## ordered Mg0.25Hg0.5Zn0.25S (Pmm2)
PBE results
calculated smallest direct gap: 0.750 eV

## Sr2ZrPbO6 (P4/mmm)
PW91 results
calculated smallest direct gap: 1.882 eV

## Ge2SbGaSe5 (P3m1)
HSE06 results
calculated smallest direct gap: 0.587 eV

## W3Se5Te, sheet
PBE0@PBE results
calculated smallest direct gap: 2.522 eV

## tetragonal lead titanate, +2.4% [110] uniaxial strain
GW (G0W0@PBE) results
calculated smallest direct gap: 3.530 eV

## Na2Li2Ta3NbO12 (R3)
HSE06@PBE results
calculated smallest direct gap: 5.155 eV

## ordered K0.5Cs0.5Cl0.5I0.5 (P4/mmm), at 2 GPa
WC results
calculated smallest direct gap: 4.312 eV

## WS2 (P63/mmc)
PBE0@PBE results
calculated smallest direct gap: 2.995 eV
experimental value: smallest direct gap = 1.98 eV (300 K, A exciton transition energy, exciton binding not added)

## molybdenum sulfide selenide (MoSeS) (P-6m2), +0.75% equibiaxial strain in (0001)
HSE06@PBE results
calculated smallest direct gap: 1.943 eV

## gamma-yttrium disilicate, -2.25% equibiaxial strain in (001)
HSE06@PBE results
calculated smallest direct gap: 6.977 eV

## tin diselenide (SnSe2), ultrathin sheet
HSE06@PBE results
calculated smallest direct gap: 1.742 eV

## LiCaP (P-62m), +2% biaxial strain in the (0001) plane
HSE06@PBE results
calculated smallest direct gap: 2.356 eV

## molybdenum diselenide (MoSe2), ultrathin sheet, uniaxial strain ε_xx = -0.5%, x ∥ shortest lattice vector
HSE03 results
calculated smallest direct gap: 1.767 eV

## Sr3TeO6 (R-3)
HSE06 results
calculated smallest direct gap: 5.519 eV

## YAl5N6 (P-3m1), at the lattice parameters of YGa5N6
GW (G0W0@PBE) results
calculated smallest direct gap: 2.426 eV

## Li7Au2N3 (R-3m)
HSE06 results
calculated smallest direct gap: 1.562 eV

## Ga4Al2P3Sb3 (P-4m2), P-4m2 order with 22% unlike pairs
PBE+D3(BJ) results
calculated smallest direct gap: 0.319 eV

## ordered In0.75Ga0.25Se (P3m1), -2% equibiaxial strain in (0001)
PBE+D3(BJ) results
calculated smallest direct gap: 0.738 eV

## B1 lithium fluoride, at 2.5 GPa
r2SCAN results
calculated smallest direct gap: 10.92 eV
experimental value: LiF (Fm-3m) at ambient pressure: band gap = 13.7 eV (single crystal, direct)

## arsenic pentoxide (As2O5) (Fdd2), +1.2% equibiaxial strain in (100)
HSE06@PBE results
calculated smallest direct gap: 4.040 eV

## GeSSe, ultrathin sheet, strained +3% along both in-plane axes
PBEsol results
calculated smallest direct gap: 0.702 eV

## ordered In0.6Al0.4P0.8Sb0.2 (P1), at the lattice parameters of In3Al2As4Sb
HSE06 results
calculated smallest direct gap: 1.108 eV

## SnSi2O6 (C222)
HSE06 results
calculated smallest direct gap: 5.130 eV

## RbO3Cl (R3m)
LDA results
calculated smallest direct gap: 5.143 eV